Simulation summary

Within DFT (PBEsol), 6H-SiC (space group P6$_{3}$mc) (relaxed from P63mc) is found to have a ΔE (vs. R3m phase) of -0.81 meV/atom. Within PBEsol+U, PbTiO$_{3}$ (space group Amm2) is found to have a ΔE (vs. R3m phase) of -0.41 meV/atom. Within PET-OMAD-S (machine-learned potential), ordered Si$_{0.5}$Sn$_{0.5}$ (space group P6$_{3}$/mmc) is found to have a ΔE (vs. R3m phase) of 182.5 meV/atom. MoS$_{2}$ (space group R-3m) was studied in non-SCC DFTB+LJ (tight binding) (remark: doubtful: it includes the strain energy of another functional's geometry), where its ΔE (vs. R3m phase) equals 380.0 meV/atom. CdSnO3 (space group Pnma) was studied in revTPSS (remark: doubtful: it includes the strain energy of another functional's geometry), where its ΔE (vs. R3m phase) equals -242.5 meV/atom. BiAs (space group P6$_{3}$/mmc) was studied in DFT (PBE), where its ΔE (vs. R3m phase) equals 108.1 meV/atom. Within r2SCAN+rVV10, Cd2SeTe (space group P-4m2) (remark: doubtful: it includes the strain energy of another functional's geometry) is found to have a ΔE (vs. R3m phase) of -4.80 meV/atom. ordered Mg$_{0.5}$Zn$_{0.5}$O (space group P3m1) was studied in DFT (PBE) (remark: doubtful: it includes the strain energy of another functional's geometry), where its ΔE (vs. R3m phase) equals -20.99 meV/atom. Within DFT (r2SCAN), ordered Cd$_{0.5}$Zn$_{0.5}$S (space group P3m1) (remark: doubtful: it includes the strain energy of another functional's geometry) is found to have a ΔE (vs. R3m phase) of 0.27 meV/atom. zinc-blende SnC (space group F-43m) was studied in DFT (LDA) (remark: doubtful: it includes the strain energy of another functional's geometry), where its ΔE (vs. R3m phase) equals 0.74 meV/atom. Within DFT (r2SCAN), WS$_{2}$ (space group Pa-3) (remark: doubtful: it includes the strain energy of another functional's geometry) is found to have a ΔE (vs. R3m phase) of 698.8 meV/atom. Within DFT (PBE), 4H-ZnS (space group P6$_{3}$mc) is found to have a ΔE (vs. R3m phase) of 0.30 meV/atom. Within rigid-ion Morse (force field), tetragonal BaTiO$_{3}$ is found to have a ΔE (vs. R3m phase) of 0.00 meV/atom. LiSbS2 (space group P4/mmm) was studied in PET-MAD-S 1.6 (machine-learned potential), where its ΔE (vs. R3m phase) equals -68.57 meV/atom. Within PBE+D3(BJ), GaSe (space group Fm-3m) (remark: doubtful) is found to have a ΔE (vs. R3m phase) of 134.0 meV/atom. Within AM05, GeTe (space group P6$_{3}$mc) (remark: doubtful: it includes the strain energy of another functional's geometry) is found to have a ΔE (vs. R3m phase) of 138.1 meV/atom. Within DFT (PBE), ordered PbS$_{0.5}$Se$_{0.5}$ (space group R-3m) is found to have a ΔE (vs. R3m phase) of -179.4 meV/atom. BiSb (space group Fm-3m) was studied in rSCAN (remark: doubtful: it includes the strain energy of another functional's geometry), where its ΔE (vs. R3m phase) equals 71.24 meV/atom. ordered Cd$_{0.5}$Zn$_{0.5}$Se (space group P3m1) was studied in DFT (r2SCAN) (remark: doubtful: it includes the strain energy of another functional's geometry), where its ΔE (vs. R3m phase) equals 2.30 meV/atom. ordered Ga$_{0.5}$Al$_{0.5}$N (space group P3m1) was studied in DFT (LDA), where its ΔE (vs. R3m phase) equals -11.28 meV/atom. KNbO3 (space group Pm-3m) was studied in DFT (PBEsol), where its ΔE (vs. R3m phase) equals 4.01 meV/atom. ordered Mg$_{0.5}$Cd$_{0.5}$Te (space group P-4m2) was studied in r2SCAN+rVV10, where its ΔE (vs. R3m phase) equals 0.56 meV/atom.